orthorhombic CaMg2CdO4 in Cmmm, +3% (001) biaxial strain; GGA-PBEsol (remark: doubtful: two programs disagree under PBEsol); lowest Γ-point phonon frequency excluding acoustic modes (imaginary reported as negative) -91.17 cm-1